First-principles data

anatase TiO2 in I41/amd, Zn on Ti's site, net spin 1 μB at charge -1 and 0 μB at charge -2 by r2SCAN (remark: one charge is never the lowest (negative U); such energies were too low in their lab check) => vertical emission energy if radiative (electron capture at charge -1) 0.96 eV
4H-SiC, As_Si–P_C pair, hexagonal C site plus cubic (k) Si site, M(q = +1) = 1 μ_B, M(q = 0) = 0 μ_B by HISS (remark: one charge is never the lowest (negative U); the same atoms are lower as another defect; such values missed their lab check) => vertical emission energy if radiative (electron capture at charge +1) 0.15 eV, vertical photoionization energy (electron release from charge 0) 1.63 eV, vertical emission energy if radiative (hole capture at charge 0) 2.05 eV, vertical photoionization energy (hole release from charge +1) 3.53 eV
monoclinic HfO₂ in P2₁/c, W_Hf–V_O pair, 3-fold Hf-coordinated O site, mean distance 2.08 Å, total magnetic moment 2 μB for q = 0 and 3 μB for q = -1, metastable configuration for q = 0 by HSE06 (remark: such energies were too low in their lab check) => vertical emission energy if radiative (electron capture at charge 0) 0.37 eV, vertical photoionization energy (electron release from charge -1) 2.41 eV
monoclinic Ga₂O₃, Li_Ga–Hᵢ pair, at the Ga site with 4 O neighbors (average distance 1.84 Å), spin moment 1 μB in the 0 charge state and 0 μB in the -1 charge state by HSE06 (remark: the host also self-traps holes; such energies were too low in their lab check) => vertical emission energy if radiative (hole capture at charge -1) 0.30 eV, vertical photoionization energy (hole release from charge 0) 2.71 eV
wurtzite AlN, Si_Al–V_N pair, N↑ − N↓ equivalent to 1 μB at q = -1 and 0 μB at q = -2, higher-lying local minimum at q = -1 by HISS (remark: one charge is never the lowest (negative U); such values missed their lab check) => vertical emission energy if radiative (electron capture at charge -1) 0.49 eV, vertical photoionization energy (electron release from charge -2) 2.77 eV, vertical emission energy if radiative (hole capture at charge -2) 3.85 eV, vertical photoionization energy (hole release from charge -1) 6.13 eV